First-principles data

HSE gives the vacancy–hydrogen complex (V(Hf)–Hᵢ) in m-HfO₂ (remark: the host may rearrange around v_Hf–H_i(+1)) a magnetic moment (q = +1) of 0 μB.